{"formula": "Co3NiSi4", "sg": "R3", "case": "neutral Ni vacancy, 32-atom cell, from the pure elements", "xc": "DFT-r2SCAN", "remark": "doubtful: it includes the strain energy of another functional's geometry", "formation energy [eV]": 1.3}
{"formula": "monoclinic ordered GaAs0.8Sb0.2", "sg": "Cm, no. 8", "case": "neutral arsenic antisite on the gallium site (site 5 of 5), 30-atom cell, from the pure elements", "xc": "PET-OMat-S+D3(BJ) (machine-learned potential)", "formation energy [eV]": 1.8}
{"formula": "trigonal Ga2AlP3", "sg": "P3m1, no. 156", "case": "neutral phosphorus-site vacancy (site 4 of 6), 36-atom cell, from the pure elements", "xc": "rSCAN", "remark": "doubtful: it includes the strain energy of another functional's geometry", "formation energy [eV]": 4.0}
{"formula": "rhombohedral ordered MgGe0.5Si0.5O3", "sg": "R3, no. 146", "case": "neutral germanium antisite on the magnesium site (site 2 of 2), 40-atom cell, from the pure elements", "xc": "DFT (LDA)", "formation energy [eV]": 5.7}
{"formula": "trigonal ordered In0.125Ga0.875N", "sg": "P3m1, no. 156", "case": "neutral indium antisite on the gallium site (site 7 of 7), 48-atom cell, from the pure elements", "xc": "DFT (LDA)", "formation energy [eV]": 1.5}
{"formula": "rutile NiF2", "case": "neutral interstitial oxygen atom, 24-atom cell, F-rich", "xc": "SCAN", "remark": "doubtful: it includes the strain energy of another functional's geometry", "formation energy [eV]": 3.0}
{"formula": "trigonal B3N2P", "sg": "P3m1, no. 156", "case": "neutral boron-site vacancy (next to 4 N), 24-atom cell, from the pure elements", "xc": "DFT-r2SCAN", "formation energy [eV]": 3.1}
{"formula": "MnP-type PdSi", "sg": "Pnma, no. 62", "case": "neutral silicon antisite on the palladium site, 32-atom cell, Si-rich", "xc": "DFT-PBEsol", "formation energy [eV]": 1.6}